| Compound | Space group | Case | Method | Remark | Result |
|---|---|---|---|---|---|
| sodium cuprate(III) | C2/m | Zn on the Cu site, 1 in 6 | PBE+D3(BJ) | doubtful: it includes the strain energy of another functional's geometry | substitution energy E_sub -0.47 eV |
| AlB2-type hafnium diboride | - | neutral H at an interstitial site, 24-atom cell, Hf-rich | DFT (r2SCAN) | - | E_form 1.87 eV |
| WC-type vanadium nitride (11-20) surface | P-6m2 | 9.5 Å film | DFT-LDA | - | electronic DOS in a window of about ±0.2 eV centered on the Fermi energy 0.519 states/eV per atom |
| PbCdTe2 | R-3m | - | DFT-LDA | doubtful: it includes the strain energy of another functional's geometry | formation energy from the elements -0.29 eV per atom |
| 8H-ZnS | P63mc | Sb substituting for S (site 4 of 4), 4.17% Sb | DFT-LDA | doubtful: the moment doesn't fit the electron count, so bands are partly filled on this k-mesh | total spin moment m_s of the cell 0.750 μ_B; largest on-site spin moment 0.310 μ_B |
| ScInN2 | R-3m | - | DFT (PBEsol) | - | C13 102.0 GPa; C33 375.5 GPa; C44 104.0 GPa |
| Sc2ZnAl | Fm-3m | neutral Sc vacancy, 32-atom cell | DFT (PBEsol) | - | average outward movement of the atoms coordinating the defect site -0.191 angstrom; largest displacement of a host atom 0.193 angstrom |
| Sc2GaN3 | I4/mmm | (001) surface, 6.6 Å film | DFT (r2SCAN) | - | conduction band minimum below the vacuum level 2.15 eV |